Computed values

RPBE predicts that an O vacancy near the interface of SiO2 on the polar faces of 4H-SiC (3.5 Å into the amorphous SiO2 from interface 1, the Si face, (0001), of 4H-SiC against SiO2, total charge 0, reaction: Si-Si + a free H atom → Si• + H-Si, or a bridge of H) (remark: one path at one site in one model; the start is hardly a minimum; the reactants have a lower arrangement; not checked against measurements) has a ΔEIS vs. the neutral site and an isolated H atom of 0.60 eV.